* lithium beryllium oxide (Li4BeO3) (Cc): r²SCAN nearest-neighbour bond length d(Be–O) 1.54 Å, nearest-neighbour bond length d(Li–O) 1.87 Å
* Sr-Mg-Ga compound SrMgGa (P4/nmm): r²SCAN nearest-neighbour bond length d(Mg–Ga) 2.85 Å, nearest-neighbour bond length d(Sr–Ga) 3.42 Å
* LuAl(BO3)2 (R-3): r²SCAN nearest-neighbour bond length d(B–O) 1.38 Å, nearest-neighbour bond length d(Al–O) 1.91 Å, nearest-neighbour bond length d(Lu–O) 2.25 Å
* ytterbium silver antimonide (YbAgSb) (Pnma): r²SCAN nearest-neighbour bond length d(Ag–Sb) 2.85 Å, nearest-neighbour bond length d(Yb–Sb) 3.14 Å
* rubidium potassium cerium chloride (RbKCeCl6) (P-31c): r²SCAN+rVV10 nearest-neighbour bond length d(Ce–Cl) 2.63 Å, nearest-neighbour bond length d(K–Cl) 3.11 Å, nearest-neighbour bond length d(Rb–Cl) 3.25 Å
* Y-Co-Ag compound Y3CoAg (P-1): r²SCAN minimum Co–Co interatomic distance 2.23 Å, nearest-neighbour bond length d(Y–Co) 2.76 Å, minimum Ag–Ag interatomic distance 2.80 Å
* La6Bi2Te3Se (C2/m): r²SCAN+rVV10 nearest-neighbour bond length d(La–Se) 3.05 Å, nearest-neighbour bond length d(La–Te) 3.22 Å, nearest-neighbour bond length d(La–Bi) 3.23 Å
* Cm3CoAl3Ge2 (P-62m): r²SCAN nearest-neighbour bond length d(Co–Al) 2.63 Å, nearest-neighbour bond length d(Al–Ge) 2.80 Å, Cm–Co nearest-neighbor distance 2.82 Å
* C16H28N2NiO8 (P-1): r²SCAN+rVV10 nearest-neighbour bond length d(H–C) 1.09 Å, nearest-neighbour bond length d(C–O) 1.24 Å, nearest-neighbour bond length d(N–C) 1.48 Å, nearest-neighbour bond length d(Ni–O) 2.00 Å
* RbCdVF6 (Imma): r²SCAN+U nearest-neighbour bond length d(V–F) 1.91 Å, nearest-neighbour bond length d(Cd–F) 2.15 Å, nearest-neighbour bond length d(Rb–F) 2.89 Å
* full-Heusler Co2FeIn: r²SCAN nearest-neighbour bond length d(Co–Fe) 2.57 Å, nearest-neighbour bond length d(Co–In) 2.57 Å
* Sc-Ag-Sn compound ScAgSn (F-43m): r²SCAN nearest-neighbour bond length d(Ag–Sn) 2.81 Å, nearest-neighbour bond length d(Sc–Ag) 2.81 Å
* Y-Co-Ag compound Y4CoAg3 (P4/mmm): r²SCAN nearest-neighbour bond length d(Y–Co) 2.99 Å, nearest-neighbour bond length d(Y–Ag) 3.12 Å
* TlSe2Cl6 (C2/c): r²SCAN+rVV10 nearest-neighbour bond length d(Se–Cl) 2.22 Å, nearest-neighbour bond length d(Tl–Cl) 3.07 Å
* Ta-Nb-In compound Ta2Nb3In (P4/mmm): r²SCAN nearest-neighbour bond length d(Ta–Nb) 2.83 Å, nearest-neighbour bond length d(Nb–In) 2.95 Å
* Ba3Sr9Al4O16F4 (P422): r²SCAN nearest-neighbour bond length d(Al–O) 1.78 Å, nearest-neighbour bond length d(Sr–O) 2.48 Å, nearest-neighbour bond length d(Sr–F) 2.55 Å, nearest-neighbour bond length d(Ba–F) 2.78 Å